Calculated properties

- PbP, sheet: PBEsol electron affinity 4.7 eV
- GeSb$_2$Se$_2$Te$_2$, nanosheet, uniaxial Δa/a$_0$ = +2.25%, with a the shortest lattice vector: WC (remark: doubtful: the k-points may have missed a band edge, or a crossing of bands) electron affinity 5.3 eV
- GaAsP$_2$, nanosheet, uniaxial Δa/a$_0$ = -0.75%, with a the shortest lattice vector: r2SCAN (remark: doubtful) electron affinity 5.3 eV
- W$_2$S$_3$Se, nanosheet, uniaxial Δa/a$_0$ = +4%, with a the shortest lattice vector: LDA (remark: doubtful) electron affinity 4.0 eV